First-principles data

crystal; system; theory; remark; enthalpy at 298 K with respect to the infinitely separated reactants [kJ/mol]
reactant complex of the gas-phase ligand exchange Sn(N(CH3)2)4 + Zn(C2H5)2 → Sn(N(CH3)2)3(C2H5) + Zn(N(CH3)2)(C2H5); spin-zero state; r²SCAN-D4//ωB97X-D3(BJ); not checked against measurements; -51.7
the reactant complex of the gas-phase protolysis IrCl(CO)3 + (CH3)3CNH2 → Ir((CH3)3CNH)(CO)3 + HCl; singlet; ωB97M-V//ωB97X-D3(BJ); not checked against measurements; -35.2
reactant complex of the gas-phase insertion TaH3Cp2 + GeH2 → TaH2(GeH3)Cp2; spin-zero state; ωB97M-V//ωB97X-D3(BJ); not checked against measurements; -89.9
initial complex formed between Ti(CH3O)I3 and CH3OH in the gas phase before protolytic cleavage to Ti(CH3O)2I2 and HI; spin-zero state; PW6B95-D3(BJ)//ωB97X-D3(BJ); not checked against measurements; -56.4
an intermediate of the gas-phase insertion WF6 + SiHCl → W(SiHClF)F5; singlet, with both the old and the new bonds, off the path; PBE0-D3(BJ)//ωB97X-D3(BJ); not checked against measurements; -49.7
product complex for the gas-phase protonolysis reaction IrF6 + CH3SH → Ir(CH3S)F5 + HF; quartet electronic state; r²SCAN-D4//ωB97X-D3(BJ); "not checked against measurements; strong spin-orbit coupling is left out"; -127.6
encounter complex for gas-phase conversion of ReF6 and AlH(CH3)2 into ReHF5 and Al(CH3)2F by ligand exchange; doublet spin state; ωB97M-V//ωB97X-D3(BJ); "not checked against measurements; strong spin-orbit coupling is left out"; -20.7
reactant complex for gas-phase oxidative addition of PH3 to Rh(CH2CHCH2)(CO)2 to give RhH(CH2CHCH2)(PH2)(CO)2; spin-zero state; PW6B95-D3(BJ)//ωB97X-D3(BJ); not checked against measurements; -31.0
reactant complex of the gas-phase ligand exchange Cu(iPr-amd) + TiCl4 → CuCl + Ti(iPr-amd)Cl3; "singlet; iPr-amd: N,N'-diisopropylacetamidinate"; ωB97M-V//ωB97X-D3(BJ); not checked against measurements; -93.0
reactant complex of the gas-phase ligand exchange Pt(CH3)3Cp + AlCl3 → Pt(CH3)2CpCl + Al(CH3)Cl2; spin-zero state; PW6B95-D3(BJ)//ωB97X-D3(BJ); not checked against measurements; -93.7
reactant complex of the gas-phase protolysis Ta((CH3)3CN)(N(CH3)2)3 + (CH3)2NNH2 → Ta(CH3N(CH3)NH)((CH3)3CN)(N(CH3)2)2 + HN(CH3)2; spin-zero state; PBE0-D3(BJ)//ωB97X-D3(BJ); not checked against measurements; -37.8
the reactant complex of the gas-phase protolysis MoOCl2F2 + HF → MoOClF3 + HCl; singlet; r²SCAN-D4//ωB97X-D3(BJ); not checked against measurements; -31.1
reactant complex for gas-phase oxidative addition of H2S to RhCl(CO) to give RhH(SH)Cl(CO); triplet state; r²SCAN-D4//ωB97X-D3(BJ); not checked against measurements; -76.2
product complex for the gas-phase ligand-exchange reaction Co(CH2CHCH2)(CO)3 + SiH2I2 → CoI(CO)3 + SiH2ICH2CHCH2; spin-zero state; ωB97M-V//ωB97X-D3(BJ); not checked against measurements; -36.4
an intermediate of the gas-phase oxidative addition Rh(EtCp) + PH3 → RhH(EtCp)(PH2); triplet, with both the old and the new bonds; PW6B95-D3(BJ)//ωB97X-D3(BJ); not checked against measurements; -113.4
reactant complex of the gas-phase oxidative addition Cu(acac) + N2H4 → Cu(acac)(NH2)2; "singlet; acac: acetylacetonate"; r²SCAN-D4//ωB97X-D3(BJ); not checked against measurements; -135.6
product complex of the gas-phase reaction Ru(EtCp)(dmpd) + SiH(NH2)3 → RuH(EtCp) + Si(NH2)3(CH(C(CH2)(CH3))2); "singlet; second reactant: a molecular model of a hydride on nitride; surface modeled: silicon nitride; dmpd: 2,4-dimethylpentadienyl"; r²SCAN-D4//ωB97X-D3(BJ); not checked against measurements; -1.0
product complex of the gas-phase protolysis Rh(C2H4)2(acac) + N2H4 → Rh(NH2NH)(C2H4)2 + Hacac; "singlet; Hacac: acetylacetone (enol), acac: acetylacetonate"; ωB97M-V//ωB97X-D3(BJ); not checked against measurements; 57.8
complex of the products In(N(CH3)2)F2 and Al(N(CH3)2)2F formed in the gas-phase ligand exchange of InF3 with Al(N(CH3)2)3; spin-zero state; PW6B95-D3(BJ)//ωB97X-D3(BJ); not checked against measurements; -321.0
product complex for the gas-phase protonolysis reaction RuHF4 + H2 → RuH2F3 + HF; quartet electronic state; PW6B95-D3(BJ)//ωB97X-D3(BJ) (ωB97X-V for some structures); not checked against measurements; 87.5
reactant complex for gas-phase oxidative addition of N2H4 to CoCl2 to give Co(NH2)2Cl2; quartet electronic state; r²SCAN-D4//ωB97X-D3(BJ); not checked against measurements; -125.0
reactant complex of the gas-phase ligand exchange MoO2(acac)2 + AlCl3 → MoO2(acac)Cl + Al(acac)Cl2; "singlet; acac: acetylacetonate"; PBE0-D3(BJ)//ωB97X-D3(BJ) (ωB97X-V for some structures); not checked against measurements; -181.0
gas-phase complex formed between AlF3 and CH3C(O)OH before protolysis releases HF and leaves Al(CH3C(O)O)F2; spin-zero state; PW6B95-D3(BJ)//ωB97X-D3(BJ); not checked against measurements; -172.4
the reactant complex of the gas-phase protolysis In(CH3)(NH2)2 + NH3 → In(NH2)3 + CH4; singlet; ωB97M-V//ωB97X-D3(BJ); not checked against measurements; -64.3
reactant-side complex (gas-phase insertion, MoBr4 + SiH2 → Mo(SiH2Br)Br3); triplet state; r²SCAN-D4//ωB97X-D3(BJ); not checked against measurements; -113.0
the reactant complex of the gas-phase oxidative addition IrCl3 + HI → IrHCl3I; triplet; r²SCAN-D4//ωB97X-D3(BJ); "not checked against measurements; strong spin-orbit coupling is left out"; -70.8
reactant complex of the gas-phase reaction MoH2Cp2 + SiCl(OSiH3)3 → MoHCp2Cl + SiH(OSiH3)3; "singlet; second reactant: a molecular model of a chloride; surface modeled: silica"; PW6B95-D3(BJ)//ωB97X-D3(BJ); not checked against measurements; -38.8
product complex for the gas-phase ligand-exchange reaction SnCl2 + In(CH3)3 → Sn(CH3)Cl + In(CH3)2Cl; spin-zero state; ωB97M-V//ωB97X-D3(BJ); not checked against measurements; -131.6
reactant-side complex (gas-phase insertion, IrH(CO)4 + SiF2 → Ir(SiHF2)(CO)4); spin-zero state; PBE0-D3(BJ)//ωB97X-D3(BJ); not checked against measurements; -14.4
encounter complex for gas-phase conversion of Ti(CH3)Cl3 and AlH(CH3)2 into TiH(CH3)Cl2 and Al(CH3)2Cl by ligand exchange; spin-zero state; PBE0-D3(BJ)//ωB97X-D3(BJ); not checked against measurements; -57.9
product complex for the gas-phase ligand-exchange reaction Al(CH3)2Cl + SiF4 → Al(CH3)ClF + SiF3CH3; spin-zero state; r²SCAN-D4//ωB97X-D3(BJ); not checked against measurements; -112.2
reactant complex of the gas-phase oxidative addition RhCp(CO) + HBr → RhHCpBr(CO); spin-zero state; PBE0-D3(BJ)//ωB97X-D3(BJ); not checked against measurements; -79.1